Calculated properties

1. α-cristobalite SiO2(101) with 4.9 single silanols per nm², band of the torsion of OH bonded to Si (one mode per cell) at the reacting site before the step Hf-O-H* + GaMe3 → Hf-O-GaMe2* + CH4 (earlier: HfCl4 binds at O-H and loses Cl as HCl, then H2O replaces the grafted group's Cl with OH, releasing HCl (three times)), 1.6 nm² cell: rev-vdW-DF2 (remark: such values missed their lab check in r2SCAN+rVV10) harmonic frequency 798 cm^-1